| Formula | Case | Method | Remark | Quadrupole coupling C_Q of ¹⁷O [MHz] |
|---|---|---|---|---|
| a-InGaZnO4 | O atom (bonded to 1 In, 1 Ga and 2 Zn at 1.88 to 2.45 Å), pristine structure from quench run 3 | r²SCAN with semicore states | such values missed their lab check; a learned potential made the glass | 1.84 |